First-principles data

| Compound | Space group | System | Theory | Remark | Optical ionization energy (vertical) for electron detrapping from charge -2 [eV] |
|---|---|---|---|---|---|
| monoclinic ZrO2 | P21/c | vanadium (V, which isn't a vacancy) on Zr's site, net spin 2 μB at charge -1 and 3 μB at charge -2 | HISS | such values missed their lab check | 2.35 |